Simulation summary

Crystal & Symmetry & System & Method & DOS near E_F (about ±0.2 eV) [states/eV per atom] & Spin polarization near the Fermi level [%] & Largest atomic spin magnetic moment [μB] & Elastic strain energy [meV/atom] & Average in-plane stress (σ_xx + σ_yy)/2 (tensile > 0) [GPa] \\
\hline
monoclinic Fe2NiPtB4 & Pm, #6 & (001) plane strained biaxially by -3% & PBEsol & 0.410 & -37.34 & 0.820 & 15.42 & -10.06 \\